Calculated properties

[HSE06-D3(BJ)//r2SCAN+rVV10] H-terminated Ge(111) (one H per surface Ge atom), etch step (*Ge)SiF3 + H2O(g) → *GeH + SiF3(OH)(g) (H2O breaking the last Si-Ge back bond), 1.25 nm² surface cell (remark: its k-points omit Γ, so the gap may be too wide): lowest unoccupied energy level of the slab relative to vacuum after the reaction step and removal of any gaseous product = -3.05 eV
[r2SCAN-D4//ωB97X-D3(BJ)] the gas-phase dissociative ionization e⁻ + Mg(NH2)(NHtBu) → Mg(NH2) + NHtBu⁺ (rearranged) + 2 e⁻ (remark: not checked against measurements): minimum energy thermochemically required for the reaction at 0 K = 8.10 eV
[binary-encounter-Bethe (BEB) theory on G0W0 levels//ωB97X-D3(BJ)] gaseous InMe2(SMe), name: (methanethiolato)dimethylindium (remark: not checked against measurements): E(σ_max) for electron-impact ionization = 68 eV
[r²SCAN] amorphous In-Ga oxide (In:Ga = 1:2), Ga atom (bonded to 5 O; 3.58 Å from the defect) at interstitial H (charge -1; as H on metal; nearest metals Ga at 1.7 Å, Ga at 1.9 Å, In at 3.3 Å, Ga at 3.4 Å and Ga at 3.4 Å) (remark: such values missed their lab check; a learned potential made the glass; usually not the lowest form at this charge): nuclear quadrupole coupling constant C_Q of ⁷¹Ga = 19.5 MHz, quadrupolar asymmetry parameter ηQ = 0.57
[harmonic transition-state theory on r2SCAN+rVV10//rev-vdW-DF2] SiH2I2* dissociation to SiH2I* + I* on the Ru/Si termination of CsCl-type RuSi(110), Cl-precovered at 7.2 nm⁻², surface cell area 0.97 nm² (remark: the same calculation in rev-vdW-DF2 missed its lab check on clean surfaces' barriers; the layer rearranges into a higher form than its reference, and a lower one may exist; the surface itself rearranges; only an estimate, as no saddle converged): log10 kb (s⁻¹ per site, unit coverages) at 300 °C = 4.4
[RPBE at r2SCAN's lattice] monoclinic ZrO2, complex of a N-on-O substitution and an Al-on-Zr substitution, charge state +3, 3-fold coordinated O site, C1 symmetry: shortest defect bond length d_N-O from a single-k-point calculation in the 72-site supercell = 1.311 Å, average Al–O bond length (3 bonds of the defect Al, 72-site supercell, single k-point) = 1.851 Å
[DD-PBE0 on HSE06 geometries] wurtzite GaN [P63mc], Fe on Ga's site next to interstitial F, charge -1, spin 5/2, about Cs symmetry, nucleus: N with 3 Ga at 1.90 to 1.99 Å and 1 Fe at 2.04 Å, 2.04 Å from the atom with the most spin, mean of 2 alike: ¹⁴N isotropic hyperfine coupling constant = 5.72 MHz, nitrogen-14 anisotropic hyperfine parameter (A∥ − a)/2 = 1.39 MHz, ¹⁴N nuclear quadrupole coupling constant = -0.96 MHz, spin-up minus spin-down electron count in the atom's Voronoi cell = 0.166 electrons
[PBEsol on rescaled r2SCAN geometries] TiN [Fm-3m], cleavage along a (100) plane doped with Fe at Ti sites, 2.79 Fe/nm² (1 per 4 in-plane primitive cells), charge-neutral cell, cleaved between planes 2.12 Å apart, Ti and N in the outermost layer of both faces (remark: not checked against measurements): E_seg per Fe atom (bulk → relaxed cleavage surface, negative values weaken cohesion) = -0.20 eV, relative change in relaxed work of separation with respect to the pure crystal = -3.0 %, relaxed W_sep (total for the two surfaces) = 2.89 J m⁻²